First-principles data

At the CHGNet 0.3.0 (machine-learned potential) level, GeLi$_2$Se$_4$Sr (I$\bar{4}$2m) (at 1 GPa) shows a cell volume per atom of 24 Å^3/atom.
As measured, Fe3Al (Fm-3m) has a saturation moment per atom of 1.3 μB. At the HSEsol level, Fe3Al (Fm-3m) shows a net magnetization of 2.0 μ_B/atom.